gaseous SiH3Ph, name: phenylsilane by binary-encounter-Bethe (BEB) theory on Hartree-Fock orbitals with an ωB97M-V threshold (remark: not checked against measurements) => total electron-impact ionization cross section Q_ion(10 eV) 0.268 Å², total electron-impact ionization cross section Q_ion(12 eV) 0.983 Å², total electron-impact ionization cross section Q_ion(15 eV) 2.67 Å², total electron-impact ionization cross section Q_ion(20 eV) 6.23 Å², total electron-impact ionization cross section Q_ion(30 eV) 11.5 Å², total electron-impact ionization cross section Q_ion(50 eV) 15.8 Å²
a-InGaZnO (In:Ga:Zn = 3:1:2), O atom (bonded to 1 In, 1 Ga and 1 Zn; 3.81 Å from the defect) at interstitial H (charge -1; as H on metal; nearest metals Zn at 1.7 Å, In at 2.0 Å, Ga at 2.9 Å, Zn at 2.9 Å and Zn at 3.2 Å) by r²SCAN (remark: not checked against measurements; a learned potential made the glass; usually not the lowest form at this charge; without the cell's charged background, about 0.2 eV higher per unit of positive charge; with the core hole its sign may differ) => initial-state chemical shift of the O 1s binding energy from its mean in the defect-free film -0.23 eV, ΔE_B(O 1s, initial state) with respect to the same site in the defect-free cell 0.12 eV
gas-phase ion-pair formation e⁻ + SbEt → Sb⁻ + C2H5⁺ + e⁻ by ωB97M-V//ωB97X-D3(BJ) (remark: not checked against measurements) => thermochemical threshold at 0 K 8.87 eV
bare W(110) slab, isopropoxodimethylaluminium adsorbed on a full inhibitor layer of (dimethylamino)trimethylsilane (bound by SiMe3(NMe2) → SiC5H14N* + ½ H2; 2.0 per nm²), less one molecule per cell,, 1.48 nm² periodic slab model by r²SCAN+rVV10 => shortest distance from the molecule's Al to the surface's W 2.75 Å, shortest distance from the molecule's O to the surface's W 2.13 Å, height of the precursor's Al relative to the undisturbed layer's topmost non-H atom -2.5 Å, net Bader charge on the adsorbed molecule -0.09 e
gallium zinc oxide (amorphous, 1 Ga per 5 Zn), O atom (bonded to 1 Ga and 3 Zn; 3.54 Å from the defect) at an O vacancy holding one H (charge -1; as H on metal; the missing O was bonded to 1 Ga and 2 Zn; nearest metals Zn at 1.8 Å, Zn at 2.1 Å, Zn at 2.7 Å, Zn at 2.7 Å and Ga at 2.9 Å) by HSE06 on r²SCAN geometries (remark: such values missed their lab check; a learned potential made the glass; metals trap two of the electrons, and in HSE06 such forms are almost never as stable as charge +1) => NQCC C_Q for ¹⁷O -3.22 MHz
single copper adatom on Mo(110) whose surface layer is a quarter In by transition-state theory on r²SCAN+rVV10 (remark: not checked against measurements; the added element's arrangement is assumed) => surface-diffusion hop rate per path, lowest-barrier direction, 25 °C 2.1 s⁻¹, surface-diffusion hop rate per path, lowest-barrier direction, 100 °C 580 s⁻¹, surface-diffusion hop rate per path, lowest-barrier direction, 250 °C 360000 s⁻¹, surface-diffusion hop rate per path, lowest-barrier direction, 400 °C 1.3e+07 s⁻¹
indium zinc oxide (amorphous, 1 In per 2 Zn), nearest metal to an H on metal at an O vacancy holding one H (charge +1) by HSE06 on r²SCAN geometries (remark: such values missed their lab check; a learned potential made the glass; some sites include a lasting rearrangement of the glass) => magnitude of the ⁶⁷Zn quadrupole coupling constant C_Q, averaged over 5 sites where the metal is Zn 22.3 MHz, 5-site minimum of the magnitude of C_Q = eQV_zz/h for Zn-67 where the atom in question is Zn 18.0 MHz, highest absolute value of C_Q(⁶⁷Zn) across 5 Zn-occupied sites 27.9 MHz, spread (1 s.d.) in the absolute value of the nuclear quadrupole coupling constant C_Q of ⁶⁷Zn among 5 sites where the atom is zinc 4.5 MHz
amorphous InGaZnO4 of low density (5.24 g/cm³), O atom (bonded to 1 In and 2 Ga; 3.14 Å from the defect) at an O vacancy holding one H (charge -1; as H on metal; the missing O was bonded to 1 Ga and 2 Zn; nearest metals Zn at 1.6 Å, Ga at 1.7 Å, Zn at 2.1 Å, Zn at 2.8 Å and Zn at 3.7 Å) by HSE06 on r²SCAN geometries (remark: such values missed their lab check; a learned potential made the glass; it may ionize in a larger cell; metals trap two of the electrons, and in HSE06 such forms are almost never as stable as charge +1) => NQCC C_Q for ¹⁷O 5.60 MHz
TiN (100), bare, reaction MoO2Cl2 → MoO2Cl* + Cl* at a full inhibitor layer of pivalic acid (bound by tBuCOOH → C5H9O2* + ½ H2; 3.9 per nm²), 1.78 nm² periodic slab model by rev-vdW-DF2//r²SCAN+rVV10 (remark: not checked against measurements; its electronic state is in doubt; the reference layer relaxed to a lower form) => saddle-point energy relative to the isolated reactants 1.59 eV, shift of the transition-state energy by the inhibitor, inhibited less uninhibited surface, each at its best site 4.84 eV
two H at a single O vacancy site in amorphous In Ga oxide with In and Ga in the atomic ratio 1:2, site average by HISS + transition-state theory with r²SCAN prefactors (remark: a learned potential made the glass; not checked against measurements; a larger cell would probably lower r2SCAN's barrier at some sites) => decimal logarithm of the per-second rate of the lowest-barrier step from two metal-bonded H to H2 at 100 °C, charge 0 -14.8, decimal logarithm of the per-second rate of the lowest-barrier step from two metal-bonded H to H2 at 250 °C, charge 0 -6.5, decimal logarithm of the per-second rate of the lowest-barrier step from two metal-bonded H to H2 at 400 °C, charge 0 -1.9
RuH(PF2)2* → Ru(PF2)2* + H* on Ru(0001) by optB88-vdW//rev-vdW-DF2 (remark: the same calculation in rev-vdW-DF2 missed its lab check; no saddle, as the path falls straight to the products) => barrier along the proposed path, relative to the adsorbed reactant 0.00 eV
reaction TiCl2Br(g) + e⁻ → TiClBr⁻(g) + Cl(g) by ωB97M-V//ωB97X-D3(BJ) (remark: not checked against measurements; a ground state's spin is unsure) => thermochemical threshold at 0 K 3.03 eV
Si-terminated Mo5Si3(110) with an adlayer of NO, periodic surface cell of 1.01 square nanometres by r²SCAN+rVV10//rev-vdW-DF2 (remark: not checked against measurements; the surface itself rearranges) => average adsorption energy per adsorbate at a coverage of 9.9 nm⁻² (negative if bound) -1.96 eV, average adsorption energy per adsorbate at a coverage of 10.9 nm⁻² (negative if bound) -1.90 eV
Mg-decorated Σ5 (210)[001] symmetric tilt GB in face-centred cubic Cu, substitutional at Cu site, 1.17 solute atoms/nm² by r²SCAN + Landauer transport (remark: this method missed its lab check on pure metals' clean boundaries; may not be converged) => change in specific resistance relative to the clean grain boundary 0.011 fΩ m², resistance-area product 0.152 fΩ m², average electron reflection coefficient 15.0 %, Landauer conductance per unit cross-sectional area 0.9838 ×10¹⁵ S/m²
electron-induced heterolytic cleavage NbO2 → NbO⁺ + O⁻ in the gas phase by r²SCAN-D4//ωB97X-D3(BJ) (remark: not checked against measurements) => thermochemical threshold at 0 K 12.62 eV
SiCl2(NSi2H6)⁻ + Cl dissociation channel of isolated SiCl3(NSi2H6)⁻ by ωB97M-V//ωB97X-D3(BJ) (remark: not checked against measurements) => dissociation energy at 0 K 2.60 eV
gaseous HfCl(NMe2), name: chloro(dimethylamido)hafnium by CCSD(T)//ωB97X-D3(BJ) (remark: not checked against measurements) => vertical detachment energy (VDE) of the anion 0.72 eV
SiH3SiH2 adsorbed on Co/Si-terminated CoSi(100) precovered with 12.8 Si per nm², 1.17 nm² cell by rev-vdW-DF2 => sum of net atomic Bader charges over the adsorbate 0.01 e, Δφ on adsorption -0.01 eV, highest harmonic vibrational frequency of the adsorbate 2149 1/cm
alpha-GeSe (space group Pnma), Ni interstitial by HSE06 (remark: a lower state may be missing; this method missed its lab check on levels) => ZPL position for hole capture by a center of charge 0 0.77 eV, lattice relaxation energy for hole capture by the 0 charge state 0.37 eV, average phonon energy for hole capture in charge state 0 18 meV, lower bound on the electron–phonon coupling strength (Huang–Rhys S) for hole capture at defect charge 0 19.9, classical hole capture barrier (q = 0) 0.11 eV, free-to-bound emission peak (radiative hole capture, initial q = 0) 0.41 eV
cubic ZrN (space group Fm-3m), fluorine trapped by the zirconium vacancy, F coordination: 3 Zr + 4 N by r²SCAN => nearest F–Zr separation 2.18 Å, nearest F–N separation 2.23 Å, distance from F to the nearest ideal Zr lattice site (vacant) 1.37 Å
amorphous SiO2 film surface with an areal OH density of 4.1/nm², reaction [C4H12NSi]* + Ru(cymene)(chd) → [C4H12NSi]Ru(cymene)* + chd (Ru(cymene)(chd) = (1,3-cyclohexadiene)(p-cymene)ruthenium) at a full inhibitor layer of bis(dimethylamino)dimethylsilane (bound by SiMe2(NMe2)2 + H* → SiC4H12N* + C2H7N; 2.1 per nm²), less one molecule per cell,, 1.45 nm² periodic slab model by HSE06-D3(BJ)//r²SCAN+rVV10 (remark: not checked against measurements; from a constrained structure, not a true saddle; one patch of a glass that a learned potential made; the reference layer relaxed to a lower form; the slab has a lower form; the true top may be higher) => saddle-point energy relative to the isolated reactants 1.84 eV, energy barrier with respect to the adsorbed state 2.87 eV
surface reaction CH3N(CH)CH2_ads → CH3NCH2_ads + CH_ads at the Al/Rh-terminated (110) surface of RhAl by harmonic transition-state theory on RPBE//rev-vdW-DF2 => log10 of the rate constant of the forward reaction in s⁻¹ at 200 °C -3.4, log10 of the rate constant of the forward reaction in s⁻¹ at 300 °C -0.6, log10 of the rate constant of the forward reaction in s⁻¹ at 400 °C 1.4, base-10 logarithm of the per-site reverse rate constant in s⁻¹ at 300 °C and unit coverages 6.1
a-InGaZnO (In:Ga:Zn = 4:1:1), O atom (bonded to 3 In and 1 Ga; 3.22 Å from the defect) at interstitial H (charge -1; as a hydroxyl; nearest metals In at 2.3 Å, Zn at 2.4 Å, In at 2.6 Å, In at 2.7 Å and In at 3.4 Å) by HSE06 on r²SCAN geometries (remark: such values missed their lab check; a learned potential made the glass; it may ionize in a larger cell; metals trap two of the electrons, and in HSE06 such forms are almost never as stable as charge +1; includes a lasting rearrangement of the glass) => NQCC C_Q for ¹⁷O 3.62 MHz
In–P bond cleavage in In(OH)2(H2O)-PH2 (InP cluster model) by acetic acid in aqueous solution, pathway other than the lowest located, new ligand first coordinates at the metal center, 3 additional waters treated explicitly, 1 molar etchant by LC-ωPBE-D3(BJ)/SMD//B3LYP-D4 (remark: this method missed its lab check; the metal has fewer neighbors than in many solids, so may react far more easily than its film; the metal may hold too few waters; ωB97M-V's barriers on metals are below measured ones) => Gibbs free energy barrier at 25 °C (largest rise from the reactants or any preceding minimum) 89.4 kJ mol⁻¹
hydroxylated (-111) surface of monoclinic HfO2 with 2.3 terminal and 2.3 bridging OH groups per nm², C atom (in C3H5O2; bonded to 2 O and C) of reacted EtCOOH (split into C3H5O2 (on Hf) and H (on O)), θ = 0.76 nm⁻² by r²SCAN ΔSCF on r²SCAN+rVV10 geometries (remark: not checked against measurements; other products may be lower) => initial-state part of the C 1s shift (relative to C bonded to 2 O and C in gaseous EtCOOH) 0.67 eV
isolated neutral Kr–Ag atom pair, lowest-energy electronic solution found, vs. two non-interacting atoms by scalar-relativistic r²SCAN (remark: not checked against measurements) => E_int at R = 1.3 Å 52.40 eV, E_int at R = 1.4 Å 34.74 eV, E_int at R = 1.5 Å 23.10 eV, E_int at R = 1.6 Å 15.36 eV, E_int at R = 1.8 Å 6.782 eV, E_int at R = 2 Å 3.004 eV
single magnesium adatom on the clean tantalum-terminated (0001) surface of θ-TaN by transition-state theory on r²SCAN+rVV10 with rev-vdW-DF2's prefactor (remark: this method missed its lab check on barriers; the slab's magnetism may be an artefact; only a scale, as the barrier is under 3 kT) => surface-diffusion hop rate per path, lowest-barrier direction, 400 °C 2.3e+11 s⁻¹
hexagonal Ti5Si3 (space group P63/mcm), Ru in solid solution, rich limits from the elemental reference phases or the onset of spontaneous vacancy formation, neglecting secondary compound phases by optB86b-vdW on r²SCAN geometries (remark: the same calculation in r2SCAN missed its lab check) => activation energy for Ti-vacancy-mediated diffusion at equilibrium under Ti-rich conditions, referenced to the most stable site 5.99 eV, Si-rich equilibrium activation enthalpy of diffusion via V_Ti, with its most stable site as the zero of energy 4.39 eV
the reaction H2O* + I* → HI* + OH* on Ru/Si-terminated CsCl-type RuSi(110) by harmonic transition-state theory on r²SCAN+rVV10//rev-vdW-DF2 (remark: the same calculation in rev-vdW-DF2 missed its lab check on barriers) => log10 of the forward rate constant in site⁻¹ s⁻¹ at 200 °C and unit coverages -0.6, log10 of the forward rate constant in site⁻¹ s⁻¹ at 300 °C and unit coverages 1.5, log10 of the forward rate constant in site⁻¹ s⁻¹ at 400 °C and unit coverages 2.9, base-10 logarithm of the per-site reverse rate constant in s⁻¹ at 300 °C and unit coverages 11.1
gas-phase reaction YCp3(OH2) → YCp3 + H2O by a collision-limit estimate on ωB97M-V//PBE0-D3(BJ) (remark: not checked against measurements) => log10 of an upper bound on the high-pressure rate constant in s⁻¹ at 200 °C 10.4, log10 of an upper bound on the high-pressure rate constant in s⁻¹ at 300 °C 11.3, log10 of an upper bound on the high-pressure rate constant in s⁻¹ at 400 °C 12.0
an O vacancy in amorphous In-Ga-Zn oxide (In:Ga:Zn = 2:1:1), 171-atom sample no. 1, Fermi level at the conduction band minimum, against ½O2 by HISS (remark: a learned potential made the glass; not checked against measurements; corrected for the glass's own relaxation) => formation energy of the most stable site plus percolation barrier for migration, charge +2 4.65 eV
SiCl* dissociation to Cl* and Si* on the Ir(111) surface by optB88-vdW//rev-vdW-DF2 (remark: the same calculation in rev-vdW-DF2 missed its lab check) => activation barrier relative to the adsorbed reactant 0.92 eV